{"formula": "zinc-blende SnGe", "xc": "PBEsol", "remark": "doubtful", "near-Fermi-level density of states (DOS, window half-width ≈ 0.2 eV) [states/eV per atom]": 0.044}
{"formula": "trigonal InGaB2P2Sb2", "sg": "P3m1", "case": "substitutional Si on the In site (Si_{In}) (site 2 of 2), x_Si = 25%", "xc": "LDA", "computed HOMO-LUMO energy gap ΔE_HL [eV]": 0.000}